First-principles data

amorphous Ga-Zn oxide (Ga:Zn = 2:1), Ga atom (bonded to 5 O; 3.18 Å from the defect) at an O vacancy (charge 0; the missing O was bonded to 2 Ga and 1 Zn; nearest metals Ga at 1.5 Å, Ga at 1.7 Å, Zn at 2.2 Å, Ga at 3.2 Å and Ga at 3.3 Å) / HSE06 on r²SCAN geometries (remark: such values missed their lab check; a learned potential made the glass) / quadrupole coupling C_Q of ⁷¹Ga 14.3 MHz
amorphous Ga-Zn oxide (Ga:Zn = 1:1), Ga atom (neighbours O at 1.83, 1.88 and 1.90 Å; H at 1.56 Å; nearest metal Zn at 2.95 Å; 1.56 Å from the defect) at an O vacancy holding two H (charge +2; as one H on metal and a hydroxyl; the missing O was bonded to 2 Ga and 2 Zn; nearest metals Ga at 1.8 Å, Zn at 2.6 Å, Zn at 2.9 Å, Ga at 3.0 Å and Zn at 3.1 Å) / HSE06 on r²SCAN geometries (remark: such values missed their lab check; a learned potential made the glass) / quadrupole coupling C_Q of ⁷¹Ga -26.7 MHz / field-gradient asymmetry η 0.07
amorphous In-Ga-Zn oxide (In:Ga:Zn = 1:1:4), Ga atom (with a share of the trapped electrons; neighbours O at 1.88, 1.92 and 2.00 Å; nearest metal In at 2.82 Å; 1.39 Å from the defect) at an O vacancy (charge 0; the missing O was bonded to 1 In, 1 Ga and 1 Zn; nearest metals Ga at 1.4 Å, In at 1.8 Å, Zn at 2.5 Å, In at 3.5 Å and In at 3.5 Å) / HSE06 on r²SCAN geometries (remark: such values missed their lab check; a learned potential made the glass) / quadrupole coupling C_Q of ⁷¹Ga 22.0 MHz / field-gradient asymmetry η 0.41
a-In–Ga–Zn–O with cation ratio In:Ga:Zn = 1:3:2, Ga atom (bonded to 4 O; to 5 O without the defect; 2.50 Å from the defect) at interstitial H (charge -1; as H on metal; nearest metals Zn at 1.7 Å, Zn at 2.1 Å, Ga at 2.5 Å, In at 3.2 Å and Zn at 3.4 Å) / HSE06 on r²SCAN geometries (remark: such values missed their lab check; a learned potential made the glass; usually not the lowest form at this charge) / quadrupole coupling C_Q of ⁷¹Ga 34.4 MHz
amorphous-phase Ga2O3, Ga atom (bonded to 5 O; 3.24 Å from the defect) at interstitial H (charge -1; as a hydroxyl; nearest metals Ga at 2.4 Å, Ga at 2.4 Å, Ga at 2.5 Å, Ga at 2.8 Å and Ga at 3.2 Å) / r2SCAN meta-GGA (remark: such values missed their lab check; a learned potential made the glass; metals trap two of the electrons, and in HSE06 such forms are almost never as stable as charge +1; includes a lasting rearrangement of the glass) / quadrupole coupling C_Q of ⁷¹Ga 18.9 MHz / field-gradient asymmetry η 0.73
a-In–Ga–Zn–O with cation ratio In:Ga:Zn = 4:2:3, Ga atom (bonded to 5 O at 1.90 to 2.01 Å), quenched sample no. 1, free of defects / r²SCAN with semicore states (remark: such values missed their lab check; a learned potential made the glass) / quadrupole coupling C_Q of ⁷¹Ga 23.0 MHz
a-In–Ga–Zn–O with cation ratio In:Ga:Zn = 2:1:2, Ga atom (bonded to 4 O; to 5 O without the defect; 2.69 Å from the defect) at an O vacancy holding one H (charge -1; as H on metal; the missing O was bonded to 2 In and 2 Zn; nearest metals Zn at 2.0 Å, In at 2.1 Å, In at 2.3 Å, Zn at 2.4 Å and Ga at 2.7 Å) / HSE06 on r²SCAN geometries (remark: such values missed their lab check; a learned potential made the glass; it may ionize in a larger cell; metals trap two of the electrons, and in HSE06 such forms are almost never as stable as charge +1) / quadrupole coupling C_Q of ⁷¹Ga -27.0 MHz
amorphous InGaO_x (In/Ga = 1/1), Ga atom (bonded to 4 O; 3.69 Å from the defect) at an O vacancy holding one H (charge -1; as H on metal; the missing O was bonded to 2 In and 1 Ga; nearest metals In at 1.8 Å, In at 2.1 Å, Ga at 2.1 Å, In at 3.7 Å and Ga at 3.7 Å) / r2SCAN meta-GGA (remark: such values missed their lab check; a learned potential made the glass; metals trap two of the electrons, and in HSE06 such forms are almost never as stable as charge +1; the sign means little, as η is near 1) / quadrupole coupling C_Q of ⁷¹Ga -4.5 MHz / field-gradient asymmetry η 0.90